crystal  space group  system  theory  remark  result
monoclinic HfO2  P21/c  La on Hf's site next to interstitial Cu, in its lowest form at each charge  HSE  not checked against measurements  transition level ε(0/+1) measured from the VBM 2.67 eV; d(E_T − E_V)/dp, +1/0 level -15 meV/GPa; pressure dependence of the (+1/0) level depth below E_C, d(E_C − E_T)/dP 15 meV/GPa
freestanding 2H-phase WSe2 monolayer with one W atom replaced by Mo under 2% in-plane biaxial compression  -  -  HSE  such values missed their lab check  transition level ε(-1/0) measured from the VBM 2.39 eV; transition level ε(-1/0) measured down from the CBM -0.24 eV; (0/-1) charge transition level relative to the vacuum level -3.01 eV
magnesium oxide (MgO)  -  Hg_{Mg} center, spin-polarized, total moment 0 μB at charge state 0 and 1 μB at charge state -1  HISS  this method missed its lab check  transition level ε(-1/0) measured from the VBM 6.50 eV; transition level ε(-1/0) measured down from the CBM 1.31 eV
freestanding 2H-phase MoS2 monolayer with one S atom replaced by C under 2% in-plane biaxial compression  -  -  HSE  such values missed their lab check  transition level ε(-1/0) measured from the VBM 1.41 eV; transition level ε(-1/0) measured down from the CBM 1.09 eV; (0/-1) charge transition level relative to the vacuum level -4.88 eV; transition level ε(-2/-1) measured from the VBM 2.87 eV; transition level ε(-2/-1) measured down from the CBM -0.37 eV; (-1/-2) charge transition level relative to the vacuum level -3.41 eV
tetragonal Al1 Ga1 Sb2  P-4m2, tetragonal  Cl_{Sb} center, chemically ordered alloy  HSE  spin-orbit coupling matters here, and is left out; a charge may not be stable  transition level ε(-1/0) measured from the VBM 1.07 eV; transition level ε(-1/0) measured down from the CBM 0.02 eV
baddeleyite (zirconia)  -  Ni_{Zr} center, overall spin moment 2 μB when the defect charge is +2, 1 μB when it is +1, metastable arrangement when it is +2  HSE  the same atoms are lower as another defect; the host itself traps this carrier about as well  transition level ε(+1/+2) measured from the VBM 0.27 eV; transition level ε(+1/+2) measured down from the CBM 5.02 eV
gallium arsenide (GaAs)  -  Ir_{Ga} center, spin-polarized, total moment 0 μB at charge state +2 and 1 μB at charge state +1  HISS  this method missed its lab check  transition level ε(+1/+2) measured from the VBM 0.12 eV; transition level ε(+1/+2) measured down from the CBM 1.60 eV
silicon (Si)  -  nearest-neighbor Zn_{Si}–Zn_{Si} pair, spin-polarized, total moment 1 μB at charge state -1 and 0 μB at charge state -2  DD-r2SCAN  -  transition level ε(-2/-1) measured from the VBM 0.58 eV; transition level ε(-2/-1) measured down from the CBM 0.57 eV
gallium phosphide (GaP)  -  Ga_{i} center, spin-polarized, total moment 0 μB at charge state +3 and 1 μB at charge state +2  HISS  this method missed its lab check  transition level ε(+2/+3) measured from the VBM 0.46 eV; transition level ε(+2/+3) measured down from the CBM 2.08 eV
Cl on N's site beside Cl on N's site in free-standing monolayer h-BN  -  -  r2SCAN+rVV10  the same atoms are lower as another defect; an unsure charge correction; such values missed their lab check  transition level ε(+1/+2) measured from the VBM -0.92 eV; (+2/+1) charge transition level relative to the vacuum level -6.96 eV; transition level ε(-2/-1) measured from the VBM 5.84 eV; (-1/-2) charge transition level relative to the vacuum level -0.20 eV
Fe on Te's site in free-standing monolayer 2H-MoTe2  -  -  dielectric-dependent range-separated hybrid r2SCAN  such values missed their lab check  transition level ε(0/+1) measured from the VBM 0.65 eV; transition level ε(0/+1) measured down from the CBM 1.25 eV; (+1/0) charge transition level relative to the vacuum level -4.75 eV; transition level ε(-1/0) measured from the VBM 1.30 eV; transition level ε(-1/0) measured down from the CBM 0.60 eV; (0/-1) charge transition level relative to the vacuum level -4.09 eV
rutile germanium dioxide  P4_2/mnm, tetragonal  Tc_{Ge} center, spin-polarized, total moment 1 μB at charge state +2 and 2 μB at charge state +1  HSE  -  transition level ε(+1/+2) measured from the VBM 0.57 eV; transition level ε(+1/+2) measured down from the CBM 3.20 eV
P-on-S substitutional defect in suspended monolayer 2H-WS2 subjected to 2% equibiaxial tension  -  -  rev-vdW-DF2  such values missed their lab check  transition level ε(-1/0) measured from the VBM 0.51 eV; transition level ε(-1/0) measured down from the CBM 0.94 eV; (0/-1) charge transition level relative to the vacuum level -5.36 eV
Al7BN8  Cm  W on B's site, an ordered alloy  HSE  spin-orbit coupling matters here, and is left out; less sure for a partly filled d or f shell; the host's gap may be too narrow  transition level ε(+2/+3) measured from the VBM 1.42 eV; transition level ε(+2/+3) measured down from the CBM 3.62 eV; transition level ε(+1/+2) measured from the VBM 1.95 eV; transition level ε(+1/+2) measured down from the CBM 3.09 eV; transition level ε(0/+1) measured from the VBM 3.65 eV; transition level ε(0/+1) measured down from the CBM 1.39 eV
cubic Al8 As7 Sb1  F-43m, cubic  B_{As} center, ordered alloy, Wyckoff position 4b, coordinated by 4 Al at an average distance of 2.48 Å  HSE  may be too deep  transition level ε(-2/-1) measured from the VBM 0.57 eV; transition level ε(-2/-1) measured down from the CBM 1.09 eV
ferroelectric strontium bismuth tantalate  -  Gd_{Ta} center  r2SCAN with HSE06 band edges  the host's gap is unsure; the carriers probably lie mostly on the host's atoms; 4f levels left out  transition level ε(-2/0) measured from the VBM 1.13 eV; transition level ε(-2/0) measured down from the CBM 2.63 eV
cubic dysprosium oxide (Dy2O3)  Ia-3, cubic  Pt_{i} center  DD-RSH-CAM  a lower state may be missing; spin-orbit coupling matters here, and is left out; less sure for a partly filled d or f shell; the host's gap may be too wide; this method missed its lab check  transition level ε(0/+2) measured from the VBM 3.40 eV; transition level ε(0/+2) measured down from the CBM 3.32 eV; transition level ε(-2/0) measured from the VBM 4.94 eV; transition level ε(-2/0) measured down from the CBM 1.79 eV
zircon-type hafnium silicate  -  Pd_{i} center  HSE  a lower state may be missing; less sure for a partly filled d or f shell; the carriers may be the host's own; a charge may not be stable; the host's gap may be too narrow; this method missed its lab check  transition level ε(-4/-2) measured from the VBM 6.79 eV; transition level ε(-4/-2) measured down from the CBM 0.45 eV
cubic Mg1 Se8 Zn7  F-43m, cubic  Sn_{Zn} center, ordered alloy, Wyckoff position 4b, coordinated by 4 Se at an average distance of 2.47 Å  HSE  the host's gap may be too narrow  transition level ε(+1/+2) measured from the VBM 1.21 eV; transition level ε(+1/+2) measured down from the CBM 1.29 eV; transition level ε(0/+1) measured from the VBM 1.56 eV; transition level ε(0/+1) measured down from the CBM 0.94 eV
alpha-AlF3  R-3c  Bi on Al's site  G₀W₀@r2SCAN + r2SCAN relaxation energies  spin-orbit coupling matters here, and is left out; a charge may not be stable; the host's gap may be too narrow; not converged with the cell's size; not checked against measurements  transition level ε(-1/0) measured from the VBM 11.24 eV
an extra Co atom in amorphous TeO2  -  mean over cells' lowest sites  r²SCAN  not checked against measurements; a learned potential made the glass  transition level ε(+2/+3) measured from the VBM 0.52 eV; transition level ε(0/+2) measured from the VBM 1.73 eV
cubic Al1 As8 Ga7  F-43m, cubic  Ni_{Ga} center, ordered-alloy cell, site 4a, As coordination number 4, mean interatomic distance to these As atoms 2.46 Å  HSE  spin-orbit coupling matters here, and is left out; less sure for a partly filled d or f shell; a charge may not be stable; this method missed its lab check  transition level ε(-2/-1) measured from the VBM 1.29 eV; transition level ε(-2/-1) measured down from the CBM 0.19 eV
zinc selenide (ZnSe)  -  Mo_{Zn} center  r2SCAN with HSE06 band edges  less sure for a partly filled d or f shell; the host's gap may be too narrow  transition level ε(+1/+2) measured from the VBM 0.91 eV; transition level ε(+1/+2) measured down from the CBM 1.51 eV
Si on Ge's site in free-standing monolayer GeSe (puckered)  -  -  r2SCAN+rVV10 + SOC  one charge is never the lowest in HSE06 (negative U); an unsure charge correction; such values missed their lab check  transition level ε(-2/-1) measured from the VBM 1.53 eV; transition level ε(-2/-1) measured down from the CBM 0.04 eV; (-1/-2) charge transition level relative to the vacuum level -3.44 eV